First-principles data

## SiO₂ molecular sieve with the ATO structure at 8 bar and 295 K, CF₄ diluted to 10% in N₂
PBE-D4 results
sorption selectivity: 27.3